Calculated properties

When the nickel tin oxide NiSnO3 (R-3) is calculated with r²SCAN+U (on a learned potential's structures, which DFT didn't relax again where its forces were small, with any size correction from that potential's own relaxations), the migration barrier for O by vacancies in all three directions is 1.22 eV.